Calculated properties

cadmium indium chromium sulfide CdInCrS4 (Imma) by derived from Berry phases for the Born charges (r2SCAN) → average transverse effective charge of indium 3.37 e
calcium cyanamide (CaCN2) (R-3m) by r²SCAN → heat of formation -1.03 eV atom⁻¹; vs lab value: formation enthalpy -352 kJ/mol (298 K)
Ca2LaN (P4/nmm) by r²SCAN → net magnetization 0.13 μB/atom
BaCu3O4 (Cmmm) by r2SCAN+U → crystallographic density Dx 5.44 g cm⁻³, E_hull (compound itself excluded from the hull) 9 meV/atom